1. nickel monoaluminide (NiAl) [Pm-3m, No. 221], off-center F_Al: r2SCAN + defect scattering theory (remark: not checked against measurements) specific residual resistivity (dilute limit) 11.0 μΩ cm per at.%
2. amorphous Si3N4 film surface with NH2 and NH site densities of 4.3 and 4.3 nm⁻², respectively, reaction [C2H3O2]* + Ru(tmm)(CO)3 → [C2H3O2]Ru(tmm)(CO)2* + CO (Ru(tmm)(CO)3 = tricarbonyl(trimethylenemethane)ruthenium) at a full inhibitor layer of acetic acid (bound by AcOH + NH2* → C2H3O2* + NH3; 4.3 per nm²), 1.16 nm² supercell, gas pressure 10 Pa: transition-state theory on ωB97M-V//r2SCAN+rVV10 (remark: not checked against measurements; an unconfirmed saddle; its edge-sharing tetrahedra may be unusually reactive; one patch of a glass that a learned potential made; the slab has a lower form; with estimated vibrations) Arrhenius E_a of the reaction from the adsorbed state at 250 °C 1.88 eV, log10 of the forward rate constant from the adsorbed state (s⁻¹) at 250 °C -4.6, log10 k_r (reverse reaction, k_r in s⁻¹) at 250 °C 7.1, log10 of the probability of reaction per gas-surface collision at 250 °C -16.3
3. HfO2:Co (Pca2₁, 9.38% cation-site substitution, 4.69% of O sites vacant for charge balance), zero external stress, random alloy modelled by one Hf29Co3O61 SQS: HSE (remark: not checked against measurements) arithmetic mean of the Voigt and Reuss bulk moduli 198 GPa, Hill-averaged shear modulus 90 GPa
4. gaseous GaEt3(thf), thf: tetrahydrofuran: PBE0-D3(BJ) Ga-L bond length (L bound through C) 1.988 Å, Ga-L bond length (L bound through O) 2.177 Å, intrinsic atomic orbital charge on the central Ga 0.81 e, QTAIM atomic charge q(Ga) at the central atom 1.37 e
5. clean (100) face of silicon with p(2×2)-ordered buckled dimers, band of the symmetric C-H stretch of CH3 bonded to Si (3 modes per cell) at the reacting site after the step SiMe3Cl → SiMe3* + Cl*, computational cell 1.2 nm² in area: GGA-PBEsol (remark: not checked against measurements; the product may have lower forms; rough, from few k-points) IR intensity per cell summed over both in-plane directions 19 km/mol
6. gaseous YCl3(NCMe), name: (acetonitrile)trichloroyttrium: B2GP-PLYP-D3(BJ)//ωB97X-D3(BJ) (remark: not checked against measurements) first vertical ionization energy 10.41 eV, adiabatic ionization energy 9.62 eV, EA_vert 0.27 eV, adiabatic electron affinity 1.28 eV, vertical photodetachment energy of the anion 2.74 eV
7. alpha-Al2O3 [R-3c], interstitial C, net spin 0 μB at charge 0 and 1 μB at charge -1: r²SCAN (remark: this method missed its lab check) acceptor ionization energy (0/-) 4.03 eV, (0/-) charge transition level below the CBM 3.12 eV
8. NCCN* → CCN* + N* on Ir(211): harmonic transition-state theory on r2SCAN+rVV10//rev-vdW-DF2 (remark: the same calculation in rev-vdW-DF2 missed its lab check on barriers) log10 of the rate constant of the forward reaction in s⁻¹ at 200 °C 7.3, log10 of the rate constant of the forward reaction in s⁻¹ at 300 °C 8.4, log10 of the rate constant of the forward reaction in s⁻¹ at 400 °C 9.1, log10 of the backward rate constant in site⁻¹ s⁻¹ at 300 °C and unit coverages -1.1
9. amorphous TiO2 with 4.1 OH per nm², reaction Ru(dmbd)(CO)3 → Ru(dmbd)(CO)2* + CO (Ru(dmbd)(CO)3 = tricarbonyl(2,3-dimethylbutadiene)ruthenium), 1.46 nm² cell: r2SCAN+rVV10 (remark: one patch of a glass that a learned potential made) q_Bader of the reacting O atom at the transition state -1.16 e, q_Bader of the reacting Ru atom at the transition state 0.89 e, q_Bader of the reacting C atom at the transition state 1.09 e
10. gas-phase dissociative ionization e⁻ + Sn(SMe)4 → Sn(SMe)3 + SMe⁺ + 2 e⁻: r2SCAN-D4//ωB97X-D3(BJ) (remark: not checked against measurements) thermochemical threshold at 0 K 11.67 eV
11. freestanding HfO2 membrane with (-111) faces and 6 cation layers, derived from the monoclinic P21/c polymorph, Hf-site Mg doping in the outermost metal layer, 1 Mg and 1 vacant O site per 44 Å² of film, uncapped: LDA on r2SCAN+rVV10 geometries (remark: the same calculation in r2SCAN+rVV10 missed its lab check) segregation energy from the film's middle (negative if favorable) -1.871 eV per Mg
12. amorphous InGaZnO4, O atom (bonded to 2 In and 1 Ga; to 2 In, 1 Ga and 1 Zn without the defect; 2.73 Å from the defect) at an O vacancy (charge +2; the missing O was bonded to 2 In, 1 Ga and 1 Zn; nearest metals In at 2.3 Å, Zn at 2.4 Å, In at 2.5 Å, Ga at 2.8 Å and Zn at 3.3 Å): LAK on r2SCAN geometries (remark: such values missed their lab check; a learned potential made the glass) C_Q (e²qQ/h) of ¹⁷O 2.70 MHz
13. bare Mo(110) surface, N atom (bonded to C and N, and to 2 Mo of the surface) of intact adsorbed benzotriazole, surface coverage 0.89 nm⁻²: RPBE ΔSCF on r2SCAN+rVV10 geometries (remark: its lab check passed, but had no case like this) N 1s core-level binding energy relative to E_F (calibrated against one experimental peak) 399.42 eV
14. a single H adatom on bare GaN(10-10): HSE06+D3(BJ)//r2SCAN+rVV10 (remark: not checked against measurements) E_ads (vs. isolated atom, negative = bound) -2.928 eV
15. wet-etch step in which liquid water breaks the SiF2-Si bond on a Si(100)-like edge of the H-capped Si10 cage, 3 additional explicit water molecules, pure water, associative mechanism: r2SCAN-D4/SMD//B3LYP-D4 (remark: this method missed its lab check) Gibbs free energy change from the separated reactants to the product complex at 25 °C -77.4 kJ/mol
16. hydroxylated m-ZrO2(-111) with 4.5 bridging OH/nm², HfCl4 adsorbed on a full inhibitor layer of trimethoxy(propyl)silane (bound by Si(nPr)(OMe)3 + H* → SiC5H13O2* + CH4O; 2.3 per nm²), 1.33 nm² supercell, gas pressure 10 Pa: transition-state theory on HSE06-D3(BJ)//r2SCAN+rVV10 (remark: not checked against measurements; with estimated vibrations) log10 θ_eq of the intact molecule at 250 °C, neglecting reactions -8.0
17. SiC (4H polytype, (0001) surface, one OH bound to each top Si), reaction O-H* + RuO4 → O-RuO3(OH)*, 0.98 nm² supercell, gas pressure 10 Pa: transition-state theory on optB88-vdW//r2SCAN+rVV10 (remark: r2SCAN+rVV10 missed its lab check on sticking probabilities; a higher saddle may lie on the way; an electron probably moves on adsorption; on the hexagonally stacked one of this polytype's two terraces; the path was followed in a higher electronic state; the product can fall back, so it assumes a further step that takes 1 s) log10 of the site-normalised net rate (s⁻¹) at 150 °C, parallel reactions not considered -21.6, log10 of the site-normalised net rate (s⁻¹) at 250 °C, parallel reactions not considered -19.9, log10 of the site-normalised net rate (s⁻¹) at 350 °C, parallel reactions not considered -18.7, log10 of the site-normalised net rate (s⁻¹) at 450 °C, parallel reactions not considered -17.8
18. unsupported (0001) nanosheet of 6 cation layers taken from the wurtzite polymorph of AlN (P6_3mc), 2×2 cell (33 Å²), adsorbed ion pairs at 2 per cell, F⁻ on the positive face, H⁺ on the negative face: r2SCAN+rVV10 (remark: not checked against measurements) mean bond length of F bound to 1 cation (at the polarization's positive face) 1.65 Å, mean Bader charge of F bound to 1 cation (at the polarization's positive face) -0.85 e, mean bond length of nitrogen with 4 cation neighbours on the positively polarised face 1.88 Å, mean Bader charge q_B of μ_4-N at the surface on the positive side of the polarization -2.40 e
19. zinc oxide (ZnO), nitrogen atom occupying an oxygen lattice site, μ_tot(q = +3) = 2 μB, μ_tot(q = +2) = 1 μB: r²SCAN (remark: one charge is never the lowest (negative U); one charge would lose its carrier to a band; such barriers missed their lab check, and real ones can be far lower) classical barrier for hole capture at charge state +2 (configuration-coordinate diagram) 0.32 eV
20. dissociative electron capture by gaseous SiFBr2I to give SiFBrI⁻ and atomic bromine: CCSD(T)//ωB97X-D3(BJ) (remark: not checked against measurements) thermochemical threshold at 0 K 0.80 eV
21. Ru(0001) with 1 ML of H in fcc sites, surface Ru atom (bonded to 3 H and 9 Ru, and to C of the adsorbate; level with the adsorbate-free surface's top heavy atom) beside reacted C2H2 (turned into C2H3 (with H from the slab, on Ru)), surface coverage 0.99 nm⁻²: r2SCAN on r2SCAN+rVV10 geometries (remark: other products may be lower) ground-state Bader charge of Ru 0.21 e, QTAIM charge of Ru in the presence of the core hole, including the hole's charge -0.10 e
22. bulk MgO [Fm-3m], etch reaction MgO(s) + 2 H(Me2amd)(g) → Mg(Me2amd)2(g) + H2O(g) (Me2amd = N,N'-dimethylacetamidinate): ωB97M-V//r2SCAN+rVV10 (remark: only r2SCAN+rVV10 has a lab check's verdict) overall reaction energy per removed atom 2.12 eV
23. bare Co(0001) surface, N atom (bonded to H and 2 C, and to Co of the surface) of intact adsorbed pyrrole, surface coverage 1.19 nm⁻²: PBEsol ΔSCF on r2SCAN+rVV10 geometries (remark: not checked against measurements) core-level N 1s binding-energy shift (relative to N bonded to H and 2 C in gaseous pyrrole, after adding the adsorbate-free surface's work function) -0.96 eV
24. Mg-Zr co-doped wurtzite GaN with 8.33% Mg and 8.33% Zr on the cation sites, film orientation (0001), +2% biaxial strain, Ga40Mg4Zr4N48 simulation cell, one quasi-random structure: r2SCAN+rVV10 (remark: not checked against measurements) κ_⊥ (static, perpendicular to c, fixed strain) 10.75, ε_∥(0) for E ∥ c at fixed strain 12.95
25. aluminum (Al) [Fm-3m, No. 225], Cd replacing Al at the coherent twin interface with (111) twin plane: r2SCAN (VASP) Bader charge of Cd at the site nearest the fault plane -0.8 e, minimum Cd–Al separation for the site nearest the fault plane 2.867 Å, off-center displacement of Cd at the site closest to the fault plane 0.00 Å, Bader charge of Cd far from the fault -0.8 e, distance from Cd to its nearest Al neighbor in the bulk-like region far from the fault 2.864 Å, distance of the Cd atom from its ideal site in the bulk-like region far from the fault 0.00 Å
26. BaAl2 intermetallic [Fd-3m, No. 227], r²SCAN geometry: GGA-PBEsol Fermi velocity averaged over the Fermi surface 6.69 ×10⁵ m/s
27. HfO2:Sc (Pca2₁, 6.25% cation-site substitution, 1.56% of O sites vacant for charge balance), in-plane cell vectors of the polar phase's (001) plane scaled by -3% biaxial strain, own orientation of lowest energy, one special quasi-random Hf30Sc2O63 cell: DFT-LDA (remark: not checked against measurements) shortest edge length of the pseudo-cubic unit cell 4.827 Å, b_pc (a_pc ≤ b_pc ≤ c_pc) 5.019 Å, longest edge of the pseudocubic cell 5.237 Å
28. ScSi(010) slab with one Ti atom substituted at the Si site 0.4 Å below its Sc-terminated surface, axes c < a < b: rev-vdW-DF2 (remark: this method missed its lab check on pure metals; magnetic, but relaxed without spin) reaction energy ΔE for host + Ti(s) → Ti-substituted host + Si(s) 2.81 eV
29. the first transition state in the aqueous cleavage of the Si-H bond of Si-H at a corner of a ten-atom cage cut from silicon and capped with H, as on a (111) face (a cluster model of silicon) by F⁻, 3 further explicit waters, etchant at 1 mol/L, associative path; at this point: Si-F forms: B3LYP-D4/C-PCM silicon–hydrogen separation along the bond to the leaving group 1.490 Å, magnitude of the imaginary frequency ν‡ 60 cm⁻¹, length of the forming Si–F bond 2.083 Å, bond angle between the attacking and departing groups 82 degrees
30. SiGe [F-43m, No. 216], Ge PKA, single 27.1 eV recoil event in a 144-atom cell at 0 K, 4-fold Si coordination, launched ~3° from [110] and 33° from the vector to a bonded neighbour, initial line of flight passing 0.2 Å from the Ge atom 3.9 Å ahead: r2SCAN molecular dynamics ΔE_pot at 58.26 fs (relative to the pristine crystal) 14.45 eV, ΔE_pot at 88.98 fs (relative to the pristine crystal) 17.27 eV, ΔE_pot at 132.22 fs (relative to the pristine crystal) 20.13 eV
31. isolated neutral Tl–Pb atom pair, lowest-lying electronic state obtained: scalar-relativistic r2SCAN energy separation of the two lowest-lying electronic configurations found at an internuclear distance of 2.4 Å 0.60 eV, energy separation of the two lowest-lying electronic configurations found at an internuclear distance of 2.6 Å 0.95 eV
32. clean InN(0001)-2×2 with In adatoms, neutral Mg atom on In's site, 1.30 nm² cell: rev-vdW-DF2//r2SCAN+rVV10 (remark: r2SCAN+rVV10 missed its lab check; its electronic state is in doubt; the polar slab has an unscreened field) segregation energy from the fifth atomic layer to an adatom's place (negative if favourable) 1.34 eV, segregation energy from the fifth atomic layer to the top atomic layer (a threefold site) (negative if favourable) -0.48 eV, segregation energy E_seg in the third atomic layer relative to the fifth (negative if favourable) -0.21 eV